At the r2SCAN+rVV10 level, orthorhombic rubidium aluminum molybdenum iodide RbAlMoI$_{7}$ (Cmc2$_{1}$, No. 36) shows a volumetric mass density of 4.61 g/cm³, a ΔE vs. competing phases of 18 meV atom⁻¹ and an E$_{coh}$ of 2.89 eV per atom.